Computed values

crystal	symmetry	system	method	remark	result	expt.
TiO2 (structure type: anatase)	-	film with -1% equibiaxial strain in the (001) plane, I41/amd symmetry, undistorted anatase axes ordered a ≤ b	DFT (PBEsol)	the same calculation in PBEsol on the r2SCAN+rVV10 structure missed its lab check	ε∞,aa 6.83; ε^∞_bb 6.83; electronic (ion-clamped) permittivity along c 6.21	-
(110) face of GaAs with no adsorbed species	-	recoil ejection of As from the surface, T = 0 K, cell area A = 1.35 nm², outward recoil ⊥ surface, outermost As bound to 3 substrate Ga atoms	r2SCAN molecular dynamics	not checked against measurements	estimated outward translational energy of the desorbed As atom after a recoil of 7.916 eV 0.10 eV; estimated outward translational energy of the desorbed As atom after a recoil of 8.351 eV 0.86 eV	-
HBr-adsorbed a-InGaZnO4 (3.4 HBr/nm², initially bare surface)	-	1.16 nm² surface cell	r2SCAN+rVV10	a rebuilt layer, which a real surface needn't reach; from a provisional projection; one patch of a glass that a learned potential made	average Zn-O back-bond ICOHP before surface modification (bonds that stay intact, surface Zn that receives 1 added Br) -2.01 eV; back-bond strength as mean ICOHP after modification, intact Zn–O bonds of surface Zn bonded to 1 added Br -1.82 eV	-
TaSi2	P6422	(10-12) surface, outer planes as cut: Ta/Ta/Si/Si at depths of 0.0/0.4/0.5/0.8 Å	RPBE//rev-vdW-DF2	not checked against measurements; the surface reconstructs far from this termination	electron work function 3.93 eV	TaSi2 (P6222): work function 4.71 eV (298 K)